Calculated properties

O2-based thermal ALD of iridium from [Ir(η⁵-C5H5)(1,5-COD)] on Ir(211), doses: 10 Pa for 2 s then 100 Pa for 10 s, with 5 s purges, cod: 1,5-cyclooctadiene; a mean-field microkinetic model on rev-vdW-DF2 (worse than guessing on published processes) (remark: this model missed its lab check; every site acts as a step edge in the model; the precursor already loosens a ligand as it lands; the model has no sink for the precursor's carbon, so any that stays limits growth; crowding rests on a rough rule; no growth of Ir, with solid IrO2 favoured; that may be false, as this functional puts deposition too far uphill); net Ir growth per cycle (200 °C) 0.00 atoms/nm²
amorphous Al2O3 between W(110) electrodes with 6.2 more O per nm², W atom (bonded to 1 O at 2.03 Å, 8 W at 2.58 to 3.26 Å and 1 Al at 3.22 Å; 2.1 Å from the defect's centre; in the electrode's outer plane) at an O vacancy (1.4 Å outside the electrode's outer plane) in a stack; PBEsol ΔSCF on r2SCAN geometries (remark: atoms' shifts narrowly missed their lab check; one small model of the interface; the stack has a lower, rebuilt form); core-level W 4f7/2 binding energy (from the Fermi level, calibrated to one measured line) 31.04 eV; core-level W 4f binding-energy shift (relative to the mean line inside the electrode without the defect) -0.12 eV; initial-state part of the W 4f shift (relative to the mean line inside the electrode without the defect) -0.06 eV; final-state (screening) part of the W 4f shift (relative to the mean line inside the electrode without the defect) -0.06 eV
silicon (Si), defect pair of substitutional Pt and substitutional Se (Pt_Si–Se_Si), total spin moment of 0 μB in the +2 charge state and 1 μB in the +1 charge state; HISS + one-dimensional multiphonon theory with HSE06 coupling (remark: such values missed their lab check badly, and real capture can be far faster); direct multiphonon capture cross-section at 300 K (hole capture at charge +1) 3.1e-17 cm²
outward migration of atomic hydrogen at the silicon-terminated (021) surface of ZrSi2, c < a < b axes, H loading 9.8 atoms/nm² (6 per cell), one atom—the most weakly bound—moving from its preferred site 2.58–5.16 Å deep to its preferred site ≤ 2.58 Å deep, rest of the layer on the surface; BEEF-vdW on rescaled rev-vdW-DF2 geometries (remark: not checked against measurements); overall barrier (without zero-point energy) 0.26 eV
MgSiO3 in the amorphous state, one Kr atom, energetically preferred site in one glass model, centered 2.33 Å from the nearest atom of the unperturbed network, closest approach Kr–O at 2.74 Å; PBE0-D3(BJ) on r2SCAN+rVV10 geometries (remark: not checked against measurements; a learned potential made the glass; bonds of the glass change); solution energy (from the free gas, negative if bound) 0.68 eV
P63mc 4H-SiC with 2.78% Mg occupancy of the Si sublattice (1.3×10²¹ cm⁻³), periodic supercell, dopant charge state q = 0, k site next to 4 C, undoped r2SCAN cell parameters, site point group 3m, SOC not included; HSE06 on r2SCAN geometries (remark: not checked against measurements; another form is close in energy, and other methods may prefer it; the valence band edge is ill-defined); calculated mean energy of the third-lowest minority-spin impurity band in the gap (above the valence band edge) 1.12 eV; calculated bottom of the third-lowest minority-spin impurity band in the gap (above the valence band edge) 1.09 eV; calculated top of the third-lowest minority-spin impurity band in the gap (above the valence band edge) 1.21 eV; filling of the third-lowest minority-spin impurity band in the gap 0.0 %; share on Mg of the third-lowest minority-spin impurity band in the gap 6 %; share on Mg's neighbors of the third-lowest minority-spin impurity band in the gap 48 %
the reaction 1/2 [Cu(Me-amd)]2(g) + 1/4 O2(g) → Cu(s) + 2/3 HMe-amd(g) + 1/3 CH3NC(CH3)NCO(g) + 1/6 H2O(g), HMe-amd: N,N'-dimethylacetamidine, Me-amd: N,N'-dimethylacetamidinate; optB88-vdW//rev-vdW-DF2 (remark: this method missed its lab check, putting depositions too far uphill); electronic reaction energy -1.18 eV; reaction free energy with each gas at 1 bar (200 °C) -1.60 eV; reaction free energy with each gas at 1 bar (300 °C) -1.69 eV; reaction free energy with each gas at 1 bar (400 °C) -1.77 eV
inward diffusion of P at the Pd(111) surface, 1.7 P atoms/nm², from its most stable site up to 2.15 Å deep to that 2.15 to 4.3 Å deep; rev-vdW-DF2 + harmonic transition-state theory (remark: not checked against measurements); log10 of the rate constant in s⁻¹ (200 °C) -22.1; log10 of the rate constant in s⁻¹ (300 °C) -16.0; log10 of the rate constant in s⁻¹ (400 °C) -11.7
amorphous InGaZnO_x (In/Ga/Zn molar ratio 1/1/2), O atom (bonded to 1 In, 1 Ga and 2 Zn at 1.79 to 2.39 Å), pristine, quenched model 7; r2SCAN with semicore states (remark: such values missed their lab check; a learned potential made the glass); quadrupole coupling C_Q of ¹⁷O 3.16 MHz
N_O-H complex near the a-HfO2/a-In2O3 interface, 2.3 Å from interface 1 on the amorphous In2O3 side; HSE06 (remark: one site in one model; the passivant doesn't stay bonded at the defect; its depth differs with its charge); net spin moment (charge state +5) 1 μB; largest Hirshfeld spin of one atom, on N (charge state +5) 0.59 μB
AlH3(N(CH3)3) adsorbed on Al-terminated RuAl(100) precovered with 7.4 CO per nm², A = 1.07 nm²; RPBE//rev-vdW-DF2 (remark: the same calculation in rev-vdW-DF2 missed its lab check on clean surfaces); adsorption energy (negative if bound) -0.93 eV; change in adsorption energy from the clean surface (positive if weaker) 0.35 eV
gaseous MgI(OH), name: hydroxoiodomagnesium; binary-encounter-Bethe (BEB) theory on G0W0 levels//ωB97X-D3(BJ) (remark: not checked against measurements); electron energy at the peak of the ionization cross section 58 eV
intermediate IM2 in the Ge-Si bond-breaking reaction of HF2⁻(aq) with the SiGe model cluster GeH2F-SiH3, 3 further explicit waters, etchant at 1 mol/L, associative path; at this point: with the bond broken and a new group on the center; ωB97M-V/SMD//B3LYP-D4; Ge-Si Wiberg bond order (bond to the leaving group) 0.08; intrinsic atomic orbital charge on the central Ge 1.26 e; intrinsic atomic orbital charge on the leaving Si -0.23 e
thermal ALD of MoSi2 on Si-terminated hexagonal MoSi2(10-11) from Mo(N(CH3)2)4, then Si2H6, doses: 10 Pa for 2 s then 100 Pa for 10 s, with 5 s purges; a mean-field microkinetic model on RPBE//rev-vdW-DF2 (worse than guessing on published processes) (remark: this model missed its lab check; growth from the precursor alone may be false; the model has no sink for the precursor's carbon, so any that stays limits growth; saturation is unsure, as dense layers rebuild the surface; no growth of MoSi2; that may be false, as this functional puts deposition too far uphill); net Mo growth per cycle (100 °C) 0.00 atoms/nm²; net Si growth per cycle (100 °C) 0.00 atoms/nm²; net Mo growth per cycle (200 °C) 0.00 atoms/nm²; net Si growth per cycle (200 °C) 0.00 atoms/nm²; net Mo growth per cycle (300 °C) 0.00 atoms/nm²; net Si growth per cycle (300 °C) 0.00 atoms/nm²
alpha-quartz silica, defect pair of a Hf atom occupying a Si lattice site and Na at an interstitial site (Hf_Si–Na_i), charge 0, spin 1/2, about C1 symmetry, nucleus: O with 1 Si at 1.59 Å, 1 Hf at 2.03 Å and 1 Na at 2.25 Å, 2.03 Å from the atom with the most spin; r2SCAN on HSE06 geometries (remark: this charge is never the stable one; in a test radical the isotropic part was over 25% off the all-electron value); isotropic ¹⁷O hyperfine coupling a -24.6 MHz; axial ¹⁷O hyperfine coupling b (A∥ = a + 2b) -3.80 MHz
indium phosphide (InP), O at an interstitial site (O_i), charge 0, C1 but nearly Cs symmetry, local vibrational mode: the highest of 5 found about its light atoms, mainly a stretch of P-O; r2SCAN (remark: the defect has a further local mode, which wasn't calculated); isotope shift of the harmonic wavenumber (¹⁸O in place of ¹⁶O at the defect's O) -40.3 cm-1